## AlBe4Co (F-43m), Ir dopant on a Co site (IrCo), 1 in 8
DFT (r2SCAN) results
substitution energy: -1.61 eV

## Ca2Cl5Rb (Immm), (100) surface plane, 4.2 Å film
DFT-PBEsol results
ionization energy: 6.66 eV

## CaMoO6Sc2 (R3), neutral antisite Ca on the Sc sublattice (CaSc) (site 1 of 2), 40-atom cell, from the pure elements
r2SCAN+rVV10 results
formation energy: 0.84 eV

## tetragonal antiperovskite ClHLi2O
TASK results
hole mass (harmonic mean over directions): 1.530 m_e

## Al5CuTa2 (P4/mmm), neutral antisite Cu on the Ta sublattice (CuTa) (next to 8 Al and 4 Cu), 32-atom cell, from the pure elements
WC results
remark: doubtful: it includes the strain energy of another functional's geometry
formation energy: 0.39 eV

## Ag2W5 (C2/m), (110) surface plane, 8.7 Å film
HISS results
work function: 4.65 eV

## CoIr2Zn, (110) surface slab, about 8 Å thick, with Ni for the outermost Co
hybrid DFT (HSE06) results
computed band gap: 0.00 eV

## C3OSc8Se4 (R-3m), Br dopant on a Se site (BrSe) (site 1 of 2), 1 in 8
hybrid DFT (HSE06) results
density of states within about 0.4 eV of the Fermi level: 0.272 states/eV per atom

## ordered GaTe0.5Se0.5 (Pnma), atomically thin sheet, 1 layer
LDA (VWN) results
hole mass (harmonic mean over directions): 2.642 m_e

## FeGa3 (P4_2/mnm), Pt dopant on a Ga site (PtGa) (3-fold site), 4.17% Pt
DFT (r2SCAN) results
remark: doubtful
lattice constant a: 6.155 Å
lattice constant c: 6.652 Å
mean distance from the doped site to its 3 nearest neighbours: 2.588 Å
change in volume per atom: 1.383 %

## CuHfTi (P4/nmm), (110) surface plane, 10.8 Å film
DFT (LDA) results
remark: doubtful: it includes the strain energy of another functional's geometry
surface energy: 2.19 J/m2

## Au4In2Sb (P2_1/m)
SG4 results
density of states within about 0.4 eV of the Fermi level: 0.406 states/eV per atom

## NbPt2 (Immm), (110) surface plane, 4.6 Å film
HISS results
work function: 4.76 eV

## CdZnSi2As4 (I-4)
hybrid DFT (HSE06) results
computed widest gap near the Fermi level: 1.711 eV
computed gap between filled and empty levels: 1.711 eV

## YScAl2 (P4/mmm)
vdW-DF-cx results
bulk modulus: 71 GPa

## ordered Ba0.5Ca0.5N2 (C2), neutral antisite Ca on the Ba sublattice (CaBa), 24-atom cell
DFT (LDA) results
density of states within about 0.4 eV of the Fermi level: 0.476 states/eV per atom